added Ni atom in a-Ta2O5, charge 0, mean over cells / r2SCAN (remark: a learned potential made the glass) / Ni Bader charge, initial configuration of migration 0.42 e / total magnetization at the starting point of the migration path 0.0 μB / nearest-neighbor distance of Ni in the initial state of migration 1.85 Å / network deformation energy of the glass in the initial configuration of the diffusion hop 1.16 eV
added Ni atom in a-Al3O3N, charge 0, mean over cells' lowest sites / r2SCAN (remark: a learned potential made the glass) / Bader charge on the Ni atom -0.12 e / total spin moment M_tot 0.0 μB
added Ni atom in a-HfAl2O5, charge 0, mean over cells / r2SCAN (remark: a learned potential made the glass) / Ni Bader charge, initial configuration of migration 0.09 e / total magnetization at the starting point of the migration path 0.0 μB / nearest-neighbor distance of Ni in the initial state of migration 1.81 Å / network deformation energy of the glass in the initial configuration of the diffusion hop 0.95 eV
added Ni atom in a-HfSiO4, charge 0, mean over cells' lowest sites / r2SCAN (remark: a learned potential made the glass) / Bader charge on the Ni atom 0.26 e / total spin moment M_tot 0.0 μB
added Ni atom in a-Si4O5N2, charge 0, mean over cells' lowest sites / r2SCAN (remark: a learned potential made the glass) / Bader charge on the Ni atom 0.13 e / total spin moment M_tot 0.0 μB
added Ni atom in a-Al2SiO5, charge +3, mean over cells' lowest sites / r2SCAN (remark: a learned potential made the glass) / Bader charge on the Ni atom 1.48 e / total spin moment M_tot 2 μB